Tellurium at the selenium position in tetragonal Pd3Se4 (space group I41/amd, tetragonal) (site fraction 1/16) was studied in r2SCAN, where its a-axis lattice constant equals 7.477 Å, its cell length c equals 10.63 Å, its avg. dopant–NN distance (4 neighbors) equals 2.629 Å and its per-atom volume change ΔV/V_0 equals 1.288 %.
monoclinic TiMo2NbC4 (space group C2/m, monoclinic) was studied in r2SCAN, where its a-axis lattice constant equals 10.26 Å, its length of lattice vector b equals 3.086 Å, its cell length c equals 5.380 Å, its mass per unit volume equals 7.526 g/cm3, its ⟨d_NN⟩ equals 2.154 Å and its conventional-cell β equals 99.62 °.
Within PBEsol, Ta substituting for Zr in ZrTi4Co (space group P4/mmm) (1 in 4) is found to have an a-axis lattice constant of 2.950 Å, a cell length c of 11.00 Å, an avg. dopant–NN distance (12 neighbors) of 2.979 Å and a per-atom volume change ΔV/V_0 of -1.219 %.
Within r2SCAN, tetragonal HfRuNiSi2 (space group I-4m2, tetragonal) is found to have an a-axis lattice constant of 3.801 Å and a cell length c of 9.869 Å.
Zirconium at the niobium position in cubic NbVF6 (space group Fm-3m, cubic) (site fraction 1/4) was studied in r2SCAN (remark: not the ground state), where its a-axis lattice constant equals 8.070 Å, its avg. dopant–NN distance (6 neighbors) equals 2.007 Å and its per-atom volume change ΔV/V_0 equals 1.052 %.
tetragonal Sr2Pd4AuGa3 (space group P-4m2, tetragonal) was studied in r2SCAN, where its a-axis lattice constant equals 4.383 Å and its cell length c equals 10.54 Å.
Cadmium at the silver position in hexagonal Zr5AgSn3 (space group P63/mcm, hexagonal) (site fraction 1/4) was studied in r2SCAN, where its a-axis lattice constant equals 8.740 Å, its cell length c equals 5.936 Å, its avg. dopant–NN distance (8 neighbors) equals 2.928 Å and its per-atom volume change ΔV/V_0 equals 0.299 %.
Within r2SCAN, In substituting for Zr in Rb2ZrCl4Br2 (space group I4/m) (1 in 4) is found to have an a-axis lattice constant of 7.369 Å, a cell length c of 10.38 Å, an avg. dopant–NN distance (6 neighbors) of 2.573 Å and a per-atom volume change ΔV/V_0 of -0.693 %.
Within r2SCAN, cubic NbVW2 (space group F-43m, cubic) is found to have an a-axis lattice constant of 6.308 Å.
triclinic Ge2SnTe4 (space group P-1, triclinic) was studied in PBEsol, where its a-axis lattice constant equals 4.022 Å, its length of lattice vector b equals 7.068 Å and its cell length c equals 8.201 Å.
Ga substituting for In (site 2 of 2) in Ni15In4Sn (space group P4/mmm) (12.5% Ga) was studied in PBEsol, where its a-axis lattice constant equals 3.673 Å, its cell length c equals 18.28 Å, its avg. dopant–NN distance (12 neighbors) equals 2.529 Å and its per-atom volume change ΔV/V_0 equals -1.156 %.
Within r2SCAN, Cs substituting for Ba (11-fold site) in orthorhombic BaSi2 (space group Pnma) (12.5% Cs) is found to have an a-axis lattice constant of 9.060 Å, a length of lattice vector b of 6.818 Å, a cell length c of 11.67 Å, an avg. dopant–NN distance (11 neighbors) of 3.642 Å and a per-atom volume change ΔV/V_0 of 1.868 %.
Within r2SCAN, cubic Fe4Cu3CdO12 (space group Im-3, cubic) is found to have an a-axis lattice constant of 7.235 Å.
Selenium at the bromine position in tetragonal BeCu2Br4 (space group I-42m, tetragonal) (site fraction 1/20) was studied in r2SCAN, where its a-axis lattice constant equals 5.680 Å, its cell length c equals 10.36 Å, its avg. dopant–NN distance (3 neighbors) equals 2.234 Å and its per-atom volume change ΔV/V_0 equals 0.200 %.
monoclinic Sc4RuPd2Zn (space group C2/m, monoclinic) was studied in r2SCAN, where its a-axis lattice constant equals 8.009 Å, its length of lattice vector b equals 4.623 Å, its cell length c equals 8.063 Å, its mass per unit volume equals 6.596 g/cm3, its ⟨d_NN⟩ equals 2.779 Å and its average distance between Ru and its 8 nearest neighbours equals 2.795 Å.
Ag substituting for Ir in Ti3Ir2Si3 (space group Cmcm) (1 in 12) was studied in r2SCAN, where its a-axis lattice constant equals 3.813 Å, its length of lattice vector b equals 10.06 Å, its cell length c equals 12.41 Å, its avg. dopant–NN distance (4 neighbors) equals 2.454 Å and its per-atom volume change ΔV/V_0 equals 0.406 %.